Ca-Pd-Sn compound Ca₃Pd₂Sn₄ (space group C2/m)
functional: r²SCAN
energy of formation: -0.7 eV/atom

Au2Sb (space group Cmcm)
functional: r²SCAN
energy of formation: 0.0 eV/atom

Ca-Rh-In compound Ca₂Rh₂In (space group P4/mbm)
functional: r²SCAN
energy of formation: -0.6 eV/atom

Na₂VO₂(PO₄) (space group P2₁/c)
functional: r²SCAN
energy of formation: -2.5 eV/atom

VCo5Ga2 (space group I4/mmm)
functional: r²SCAN
energy of formation: -0.1 eV/atom

Ag5In3 (space group C2/c)
functional: r²SCAN
energy of formation: 0.0 eV/atom

Sn₄SbTe₂S (space group P2/m)
functional: r2SCAN+rVV10
energy of formation: -0.2 eV/atom

Ba-Sr-Ag compound BaSrAg₂ (space group Fm3̄m)
functional: r²SCAN
energy of formation: -0.2 eV/atom

Ta₂GeB (space group P6₃/mmc)
functional: r²SCAN
energy of formation: -0.5 eV/atom

Mn-Ru-Al compound MnRuAl₁₂ (space group Amm2)
functional: r²SCAN
energy of formation: -0.2 eV/atom

Ba3Sr6Zn (space group P-3m1)
functional: r²SCAN
energy of formation: 0.0 eV/atom

Sr2Cu3Ga (space group Fmmm)
functional: r²SCAN
energy of formation: -0.1 eV/atom